Simulation summary

Task: estimate the r²SCAN result for Al4P3As (I-42m).
Answer: lowest ω_opt(Γ) (< 0 if imaginary) 136.8 1/cm, mean κ_lat (T = 300 K) 50.82 W m-1 K-1, κL perpendicular to c at 300 K 52.15 W m-1 K-1, c-axis lattice thermal conductivity at 300 K 48.16 W m-1 K-1 and isotopically pure lattice thermal conductivity κ_pure at 300 K, averaged over x, y and z 50.82 W m-1 K-1

Q: What does r²SCAN give for eta-Hf3N2?
A: The lowest ω_opt(Γ) (< 0 if imaginary) is 95.93 1/cm.

Q: What does GGA-PBEsol give for Sr4B2O6BrCl (P3m1) (on the lattice of Ba4B2O6BrCl)?
A: The lowest ω_opt(Γ) (< 0 if imaginary) is 37.96 1/cm, the average high-frequency dielectric constant is 2.924, the long-wavelength refractive index n∞ averaged over polarisation directions is 1.710 and the refractive index difference ne − no is -0.073.

Q: What does GGA-PBEsol give for chalcopyrite copper aluminum disulfide (biaxial ε∥ = -3%, (110) plane)?
A: The lowest ω_opt(Γ) (< 0 if imaginary) is 72.47 1/cm.